PET-MAD-S 1.6 (machine-learned potential) predicts that Ta3In2Se6 in No. 155 has an elastic stiffness c44 of 11.68 GPa, a Hill-averaged Poisson ratio of 0.255, a speed of sound (longitudinal, polycrystalline) of 3.040 km/s, a transverse acoustic velocity v_T in polycrystalline form of 1.743 km/s and a Θ_D (elastic) of 199.4 K. DFT-PBEsol gives Bi2AlS4I in No. 12 (+2% biaxial strain in the (001) plane) a median energy of optical excitations of 3.719 eV, a strain energy of 4.899 meV per atom and an average of the two in-plane principal stresses (tension taken as positive) of 1.562 GPa. DFT (LDA) predicts that Pb6Cd2TeSSe6 in No. 107 (remark: doubtful: it includes the strain energy of another functional's geometry) has an E_f of -0.49 eV per atom. DFT (LDA) gives PbCd2Se2Te in No. 156 an E_f of -0.40 eV per atom. DFT-PBEsol gives AgBGeS4 in I-4 an electron band mass of 0.38 m_0. DFT-PBEsol predicts that Ga2AlAs3 in Cmc21 (-1.5% uniaxial strain along [100], other dimensions held) has a calculated E_gap of 0.84 eV. DFT-PBEsol gives Sc4RhCu3 in No. 123 an elastic stiffness c33 of 149.0 GPa, an elastic stiffness c44 of 51.61 GPa, a Hill-averaged Poisson ratio of 0.333, a speed of sound (longitudinal, polycrystalline) of 5.228 km/s, a transverse acoustic velocity v_T in polycrystalline form of 2.616 km/s and a Θ_D (elastic) of 343.5 K. r2SCAN+SOC gives Sc3Au2Al4 in C2/m (on the lattice of Sc3Au2Ga4) an average DOS within approximately ±0.2 eV of the Fermi level of 0.464 states/eV per atom. DFT-PBEsol gives ScInSe3 in No. 11 an incompressibility of 38 GPa. LAK gives RhCu5 in No. 12 (remark: doubtful: it includes the strain energy of another functional's geometry) an E_f of 0.02 eV per atom. v2-sregTM gives Pd8Ag3 in No. 12 an average DOS within approximately ±0.4 eV of the Fermi level of 1.238 states/eV per atom. hybrid DFT (HSE06) gives CsAlSe2 in C2/c an electron band mass of 0.28 m_0. HSE06+D3(BJ) predicts that C7H7N5O2S in P-1 has a calculated direct gap E_g,dir of 4.883 eV. r2SCAN+D3(BJ) gives titanium diselenide in No. 205 a density ρ of 5.528 g cm⁻³, an average nearest-neighbor distance of 2.576 Å, an a of 6.277 Å and a minimum nearest-neighbour distance for Ti of 2.576 Å. In experiments on TiSe2 (hexagonal, P-3m1), the density is 5.26 g/cm³. DFT (r2SCAN) gives Nb4GaC3 in No. 194 (+0.8% biaxial strain in the (0001) plane) a volume of 13.0 A^3/atom. DFT (r2SCAN) gives Ni5CuGa4 in No. 123 (-0.8% biaxial strain in the (001) plane) (remark: doubtful) a strain energy of 0.195 meV per atom.